substitutional Al at the Σ5(310)[001] symmetric tilt grain boundary in fcc Cu (1 Al atom per 0.20 nm² of GB, loaded normal to the GB at 0 K, lateral dimensions fixed, 40-site bicrystal, minimum width 3.6 Å, GB spacing 12 Å, strain relative to the clean bicrystal length, tension positive) was studied in r2SCAN (remark: not fully relaxed), where its normal stress (at 21% strain) equals 11.8 GPa.